Task: estimate the Tersoff (force field) result for SiGe in R-3m (+3% biaxial strain in the (10-10) plane).
Answer: lowest optical phonon at the zone centre (negative if imaginary) 142.8 cm⁻¹

Task: estimate the GFN1-xTB (tight binding) result for beta-Sn (+2% biaxial strain in the (001) plane, other dimensions held).
Answer: lowest optical phonon at the zone centre (negative if imaginary) -53.83 cm⁻¹

Q: What does rigid-ion Morse (force field) give for GeSi2O6 in C2 (+1.5% shear strain between [010] and [100])?
A: The lowest optical phonon at the zone centre (negative if imaginary) is 137.6 cm⁻¹.

Q: What does revPBE give for In2AlAs2Sb in Imm2?
A: The lowest optical phonon at the zone centre (negative if imaginary) is 47.71 cm⁻¹.

Task: estimate the DFT (PBEsol) result for YSc4N5 in I4/m.
Answer: lowest optical phonon at the zone centre (negative if imaginary) 204.2 cm⁻¹

Q: What does DFT-LDA give for Na2Cd3Te4 in P-43m?
A: The lowest optical phonon at the zone centre (negative if imaginary) is 37.99 cm⁻¹.

Task: estimate the PET-OMat-S (machine-learned potential) result for t-HfO2 (+4.5% shear strain between [001] and [100]).
Answer: lowest optical phonon at the zone centre (negative if imaginary) 59.59 cm⁻¹

Q: What does PET-OMAD-S+D3(BJ) (machine-learned potential) give for SnPtS4 in P-3m1 (remark: doubtful: it relaxed to a cell whose proportions differ from the given one's by over 8%)?
A: The lowest optical phonon at the zone centre (negative if imaginary) is 47.61 cm⁻¹.

Q: What does DFT-LDA give for an isolated sheet of Al2SeS?
A: The lowest optical phonon at the zone centre (negative if imaginary) is 72.28 cm⁻¹.

Q: What does PET-OMAD-S (machine-learned potential) give for GeSi2 in P3m1 (-0.8% biaxial strain in the (11-20) plane)?
A: The lowest optical phonon at the zone centre (negative if imaginary) is 67.45 cm⁻¹.

Task: estimate the vdW-DF2 result for rorisite (CaFCl) in P4/nmm.
Answer: lowest optical phonon at the zone centre (negative if imaginary) 130.3 cm⁻¹

Q: What does DFT (PBE) give for SiO2 in I4_1/amd (-2.4% uniaxial strain along [100])?
A: The lowest optical phonon at the zone centre (negative if imaginary) is 328.9 cm⁻¹.